First-principles data

Pt3Zn5 in Cmmm | DFT (LDA) (remark: doubtful: it includes the strain energy of another functional's geometry) | formation energy -0.46 eV/atom
La2Hf2O7 (lanthanum hafnate) in C2/m | DFT-PBEsol | formation energy -3.53 eV/atom
Sc3Y2GaN6 in P-6m2 | DFT (r2SCAN) | formation energy -1.62 eV/atom
Cu3Sn in P63/mmc | MS1 | formation energy -0.04 eV/atom; vs experiment: Cu3Sn (phase not stated): formation enthalpy -8 kcal/mol (298 K)